r²SCAN+rVV10 with HSE06 band edges run on KMgF3(100)/CaF2(111) heterostructure finished: valence offset (film less substrate) = 0.506 eV, conduction offset (film less substrate) = 0.811 eV
r²SCAN+rVV10 with HSE06 band edges run on ZnWO4(111)/monoclinic ZrO2(11-1) heterostructure finished: valence offset (film less substrate) = -0.158 eV, conduction offset (film less substrate) = -1.01 eV
r²SCAN+rVV10 with HSE06 band edges run on MoSe2(0001)/TlInSe2(110) heterostructure finished: valence offset (film less substrate) = -0.714 eV, conduction offset (film less substrate) = -0.261 eV
r²SCAN+rVV10 with HSE06 band edges run on CaMoO4(101)/GdNbO4(110) heterostructure, fit 2 (remark: 4f levels left out) finished: valence offset (film less substrate) = -0.266 eV, conduction offset (film less substrate) = -0.633 eV